formula, space group, case, theory, remark, a_iso(²⁷Al) [MHz], ²⁷Al dipolar hyperfine coupling b (A∥ = a_iso + 2b) [MHz]
alpha-Al2O3, R-3c, "interstitial Al, charge 0, spin 1/2, about C3 symmetry, nucleus: Al with 3 O at 1.81 Å, part of the defect and with the most spin", HSE06, the state is in doubt; the isotropic part lacks core polarization, 714, 36.4
w-aluminium nitride, -, "aluminum vacancy next to substitutional oxygen on the nitrogen site, charge +1, spin 3/2, about Cs symmetry, nucleus: Al with 4 N at 1.87 to 1.89 Å, 1.89 Å from the atom with the most spin", HSE06, a state with opposed spins is lower; the ground state is unsure; the isotropic part lacks core polarization, -9.69, 0.36